Within DFT-r2SCAN, triclinic Zr₁₆O₇N₁₇ (P1, no. 1) is found to have a modulus of rigidity of 96 GPa and a Young's modulus E of 251 GPa. Within r2SCAN+U, trigonal Bi₂Ni₆O₉ (P3̄, no. 147) is found to have a modulus of rigidity of 26 GPa and a Young's modulus E of 60 GPa. trigonal Fe₂Co (P3̄m1, no. 164) was studied in DFT-r2SCAN, where its modulus of rigidity equals 113 GPa and its Young's modulus E equals 286 GPa. monoclinic Ni₇CuGe₂Si₂ (Pm, no. 6) was studied in DFT-r2SCAN, where its modulus of rigidity equals 56 GPa and its Young's modulus E equals 152 GPa.